Computed values

## SiO₂ (amorphous, dried, strained and exposed Si, free OH: 1.4/nm²), F atom (bonded to Si of the surface) of reacted XeF2 (split into FXe (on O) and F (on Si)), coverage 0.69 × 10¹⁴ cm⁻²
r2SCAN+rVV10 results
remark: one small patch, and a learned potential made the glass; the surface is metastable, as it has a lower form; other products may be lower
d(F–Si_surf): 1.58 Å
vertical distance above the highest heavy atom of the adsorbate-free surface: -0.1 Å

## diamond cubic Si (space group Fd-3m), Au on Si's site next to interstitial F, charge 0, C1 symmetry
r2SCAN results
remark: the ground state's spin is unsure; further local modes may be missing
d(F–Si) at the defect (64-atom host supercell, 1 k-point): 1.620 Å
total magnetic moment (spin contribution): 2 μ_B

## 4H-silicon carbide (space group #186), substitutional F impurity at the C site (F_C), 4H polytype, charge state +3, point group Cs
r2SCAN results
d_min(F–Si) at the defect: 1.886 Å
total magnetic moment (spin contribution): 0 μ_B

## pristine (010) facet of Pnma NiSi (smallest lattice constant b), F atom (bonded to Si of the surface) of reacted SiF4 (split into F3Si (on Si) and F (on Si)), coverage 0.89 × 10¹⁴ cm⁻²
r2SCAN+rVV10 results
remark: the thin slab distorts; the surface is metastable, as it has a lower form; other products may be lower
d(F–Si_surf): 1.61 Å
vertical distance above the highest heavy atom of the adsorbate-free surface: 1.6 Å